Simulation summary

| Compound | Case | Theory | Remark | Minimum segregation energy over all sites, relative to a substitutional site in bulk MoSi2 (negative if bound) [eV] |
|---|---|---|---|---|
| Mn substituting for Mo at the tetragonal MoSi2(110)/Ta-terminated WC-type TaN(0001) coincidence interface | solute coverage 1 atom per 0.71 nm², 4:9 coincidence cell, 0.1° rotation, TaN strained 2.8% and 2.5% | RPBE | not checked against measurements; an idealized interface, with no sites tried inside the TaN | -0.83 |